Computed values

formula	space group	system	functional	result
orthorhombic Hf1 N2 Ta1	Pmmn	-	GGA-PBE	volume per atom 11 Å³ per atom
trigonal As1 Ga1 In1 N1	P3m1	+1.2% axial strain in the [1-100] direction	AM05	N(EF) 0.315 states/eV per atom; energy relative to the unstrained structure 0.230 meV per atom; longitudinal stress in uniaxial tension (+) or compression (−) 0.423 GPa
trigonal Ga1 In1 N2	P3m1	-	SevenNet-l3i5+D3(BJ) (machine-learned potential)	elastic constant C44 54.02 GPa; ν_VRH 0.310; Vickers hardness (empirical model) 9.599 GPa; polycrystalline longitudinal sound velocity 5.961 km/s; transverse elastic wave velocity in the polycrystal 3.129 km/s; Debye temperature from elastic wave velocities 436.6 K
NbZrCN	P4/mmm	-	PET-OMAD-S (machine-learned potential)	volume per atom 11 Å³ per atom